Simulation summary

| crystal | space group | case | method | remark | result |
|---|---|---|---|---|---|
| LiScO2 | I41/amd, tetragonal | Mg_Li | r2SCAN with HSE06 band edges | further charges may be stable | zero-phonon line for hole capture in charge state 0 5.27 eV; relaxation energy for hole capture in charge state 0 0.92 eV; ⟨ħω⟩ (h⁺ capture, initial q = 0) 66 meV; lower limit of the Huang-Rhys parameter for hole capture at q = 0 13.8; classical NMP hole-capture barrier (initial charge state 0) 5.15 eV; free-to-bound emission peak (radiative hole capture, initial q = 0) 4.35 eV |
| SrAl2Sb2O7 | R32, rhombohedral | Te_Sb | r2SCAN with HSE06 band edges | - | zero-phonon line for hole capture in charge state 0 3.16 eV; relaxation energy for hole capture in charge state 0 1.21 eV; ⟨ħω⟩ (h⁺ capture, initial q = 0) 56 meV; lower limit of the Huang-Rhys parameter for hole capture at q = 0 21.5; classical NMP hole-capture barrier (initial charge state 0) 0.79 eV; free-to-bound emission peak (radiative hole capture, initial q = 0) 1.96 eV |
| Zn8Se7S | F-43m | Fe on Zn's site, site 16e at 0.62 0.62 0.62 | r2SCAN with HSE06 band edges | - | ZPL energy for electron capture by the +1 charge state 1.76 eV; lattice relaxation energy for electron capture by the +1 charge state 0.22 eV; average vibrational quantum for electron capture by a centre of charge +1 25 meV; lower limit of the Huang-Rhys parameter for electron capture at q = +1 8.8; classical CC-diagram barrier to nonradiative electron trapping by a defect of charge +1 2.70 eV; peak emission energy E_em for electron capture at charge +1 (if radiative) 1.54 eV |
| Y3ScO6 | R-3, rhombohedral | Va_O, site 18f at 0.03 0.21 0.4 | HSE06 | further charges may be stable | zero-phonon line for hole capture in charge state +1 3.22 eV; relaxation energy for hole capture in charge state +1 1.06 eV; ⟨ħω⟩ (h⁺ capture, initial q = +1) 52 meV; lower limit of the Huang-Rhys parameter for hole capture at q = +1 20.4; classical NMP hole-capture barrier (initial charge state +1) 1.11 eV; free-to-bound emission peak (radiative hole capture, initial q = +1) 2.16 eV |
| RbGe3As3 | Pnma, orthorhombic | Va_Ge, site 4c at 0.41 0.25 0.74 | r2SCAN+rVV10 with HSE06 band edges | further charges may be stable | zero-phonon line for hole capture in charge state -1 0.63 eV; relaxation energy for hole capture in charge state -1 0.27 eV; ⟨ħω⟩ (h⁺ capture, initial q = -1) 12 meV; lower limit of the Huang-Rhys parameter for hole capture at q = -1 21.9; classical NMP hole-capture barrier (initial charge state -1) 0.12 eV; free-to-bound emission peak (radiative hole capture, initial q = -1) 0.37 eV |
| luzonite-type In0.25Ga0.75N | - | N_i | r2SCAN with HSE06 band edges | further charges may be stable | ZPL energy for electron capture by the +2 charge state 1.44 eV; lattice relaxation energy for electron capture by the +2 charge state 0.46 eV; peak emission energy E_em for electron capture at charge +2 (if radiative) 0.98 eV; 300 K emission peak width (FWHM) for capture of a CBM electron by the +2 charge state 0.64 eV |
| La3ZnGaSe7 | P63, hexagonal | Va_La | r2SCAN+rVV10 with HSE06 band edges | - | ZPL energy for electron capture by the +1 charge state 1.44 eV; lattice relaxation energy for electron capture by the +1 charge state 0.92 eV; average vibrational quantum for electron capture by a centre of charge +1 14 meV; lower limit of the Huang-Rhys parameter for electron capture at q = +1 64.1; classical CC-diagram barrier to nonradiative electron trapping by a defect of charge +1 0.07 eV |
| orthorhombic BaSiO3 | - | Va_O, site 4a at 0.24 0.08 0.9 | HSE06 | further charges may be stable | zero-phonon line for hole capture in charge state -1 6.17 eV; relaxation energy for hole capture in charge state -1 0.97 eV; ⟨ħω⟩ (h⁺ capture, initial q = -1) 55 meV; classical NMP hole-capture barrier (initial charge state -1) 6.95 eV; free-to-bound emission peak (radiative hole capture, initial q = -1) 5.20 eV; PL band width W(300 K) for hole capture by the -1 state 0.61 eV |